DFT results

r2SCAN gives cubic antiperovskite Ca<sub>3</sub>BiN a κ<sub>ph</sub>,a (300 K, r2SCAN BTE) of 5.12 W m⁻¹ K⁻¹, a phonon thermal conductivity along b at 300 K from r²SCAN Boltzmann transport calculations of 5.12 W m⁻¹ K⁻¹, a c-axis κ<sub>lat</sub> at 300 K from first-principles Boltzmann transport (r²SCAN) of 5.12 W m⁻¹ K⁻¹, a MFP below which phonons contribute 50% of κ<sub>lat</sub> at 300 K (r²SCAN, BTE) of 9.2 nm, an isotropic average of the lattice thermal conductivity tensor at 300 K without isotopic disorder (phonon Boltzmann equation, r2SCAN meta-GGA) of 5.18 W m⁻¹ K⁻¹ and a four-phonon scattering fraction for heat-carrying modes at 300 K from the Boltzmann transport equation with r2SCAN of 7.8 %.